Calculated properties

trigonal SnCdS2 (P-3m1) | DFT-PBEsol | frequency of the lowest Γ-point optical mode (negative values denote imaginary frequencies) 45.21 1/cm
hexagonal UGa2 (P6/mmm) | PET-OMat-S (machine-learned potential) (remark: doubtful: the cell's symmetry or starting geometry may have kept it from a lower structure) | frequency of the lowest Γ-point optical mode (negative values denote imaginary frequencies) 111.1 1/cm
rhombohedral Y6OsO12 (R-3) | MACE-MPA-0 (machine-learned potential) | frequency of the lowest Γ-point optical mode (negative values denote imaginary frequencies) 102.7 1/cm
Zr5Co (Cmmm) | PET-OMat-S (machine-learned potential) | frequency of the lowest Γ-point optical mode (negative values denote imaginary frequencies) -54.82 1/cm
rhombohedral Zn2SbNi3O8 (R-3m) | PET-OMat-S (machine-learned potential) (remark: not the ground state) | frequency of the lowest Γ-point optical mode (negative values denote imaginary frequencies) 134.8 1/cm
CsCdIrCl6 (P312) | SevenNet-l3i5+D3(BJ) (machine-learned potential) | frequency of the lowest Γ-point optical mode (negative values denote imaginary frequencies) 12.96 1/cm
hcp Ru (P63/mmc) | DFT (r2SCAN) | frequency of the lowest Γ-point optical mode (negative values denote imaginary frequencies) 198.1 1/cm
monoclinic YAgAl (C2/m) | DFT-PBEsol | frequency of the lowest Γ-point optical mode (negative values denote imaginary frequencies) 81.41 1/cm
In2SeS (P2/m) | DFT-PBEsol | frequency of the lowest Γ-point optical mode (negative values denote imaginary frequencies) 37.35 1/cm
Bi4In4Se8TeS3 (Pm) | PET-MAD-S 1.6+D3(BJ) (machine-learned potential) | frequency of the lowest Γ-point optical mode (negative values denote imaginary frequencies) 14.21 1/cm
cubic ZnCoAl4O8 (F-43m) | PET-OMat-S (machine-learned potential) | frequency of the lowest Γ-point optical mode (negative values denote imaginary frequencies) 185.7 1/cm
SrAuGa6 (P4/mmm) | DFT-PBEsol | frequency of the lowest Γ-point optical mode (negative values denote imaginary frequencies) 30.49 1/cm
tetragonal BaMgAg2Al (I-4m2) | MACE-MPA-0 (machine-learned potential) | frequency of the lowest Γ-point optical mode (negative values denote imaginary frequencies) 71.52 1/cm
monoclinic YScCu2Te4 (P2/m) | MACE-MPA-0+D3(BJ) (machine-learned potential) | frequency of the lowest Γ-point optical mode (negative values denote imaginary frequencies) 42.07 1/cm
monoclinic CAsF5N2OSe2 (P21/c) | SevenNet-0+D3(BJ) (machine-learned potential) | frequency of the lowest Γ-point optical mode (negative values denote imaginary frequencies) 28.17 1/cm
cubic BaMg2La (Fm-3m) | SevenNet-0 (machine-learned potential) | frequency of the lowest Γ-point optical mode (negative values denote imaginary frequencies) 72.77 1/cm
monoclinic Cu8AgAu (P2/m) | SevenNet-0 (machine-learned potential) | frequency of the lowest Γ-point optical mode (negative values denote imaginary frequencies) 43.11 1/cm
ZrNb4 (C2/m) | DFT-PBEsol | frequency of the lowest Γ-point optical mode (negative values denote imaginary frequencies) 58.66 1/cm
tetragonal Lu5Se4P (I4/mmm) | SevenNet-l3i5 (machine-learned potential) | frequency of the lowest Γ-point optical mode (negative values denote imaginary frequencies) 29.39 1/cm
CsRbZnH4 (Cmcm) | DFT-PBEsol | frequency of the lowest Γ-point optical mode (negative values denote imaginary frequencies) -272.8 1/cm
Y5SeP4 (R-3m) | PET-MAD-S 1.6 (machine-learned potential) | frequency of the lowest Γ-point optical mode (negative values denote imaginary frequencies) 67.26 1/cm
orthorhombic MgCrFe2B4 (Pmmm) | DFT-PBEsol | frequency of the lowest Γ-point optical mode (negative values denote imaginary frequencies) 158.2 1/cm
orthorhombic InAl3NSb3 (Pmm2) | DFT (r2SCAN) | frequency of the lowest Γ-point optical mode (negative values denote imaginary frequencies) -82.75 1/cm
Ni3Pt4Cu (P4/mmm) | DFT-PBEsol | frequency of the lowest Γ-point optical mode (negative values denote imaginary frequencies) 55.42 1/cm
rhombohedral Zr2AuIn3 (R-3m) | PET-OMat-S (machine-learned potential) | frequency of the lowest Γ-point optical mode (negative values denote imaginary frequencies) -37.03 1/cm
cubic BaCaHf2O6 (Fm-3m) | SevenNet-l3i5 (machine-learned potential) | frequency of the lowest Γ-point optical mode (negative values denote imaginary frequencies) -165.7 1/cm
rhombohedral TaMo3O8 (R-3) | DFT-PBEsol | frequency of the lowest Γ-point optical mode (negative values denote imaginary frequencies) -42.51 1/cm
tetragonal LaPt2SbAs (P4/nmm) | DFT-PBEsol | frequency of the lowest Γ-point optical mode (negative values denote imaginary frequencies) -42.79 1/cm
tetragonal CeLuK2F8 (P4/mmm) | SevenNet-0 (machine-learned potential) | frequency of the lowest Γ-point optical mode (negative values denote imaginary frequencies) 24.18 1/cm
orthorhombic Ca2Rh (Pnma) | DFT-PBEsol | frequency of the lowest Γ-point optical mode (negative values denote imaginary frequencies) 47.76 1/cm
tetragonal Ti5Mo4Ru (P4/mmm) | MACE-MPA-0 (machine-learned potential) | frequency of the lowest Γ-point optical mode (negative values denote imaginary frequencies) 31.11 1/cm
hexagonal SnNi5 (P-62m) | DFT (r2SCAN) (remark: doubtful) | frequency of the lowest Γ-point optical mode (negative values denote imaginary frequencies) -160.2 1/cm